First-principles data

At the PBEsol ΔSCF on r2SCAN+rVV10 geometries level, a surface Ir atom (bonded to H and 9 Ir; level with the adsorbate-free surface's top heavy atom) beside intact adsorbed SiH2(NEt2)2 on pristine Ir(111) (coverage 0.63 per nm²) (remark: its lab check passed, but had no case like this; at best metastable, as a reacted form is lower) shows an Ir 4f7/2 core-level binding energy relative to EF (calibrated against one experimental peak) of 60.47 eV and an Ir 4f7/2 relative binding energy (substrate line set to zero) of -0.34 eV.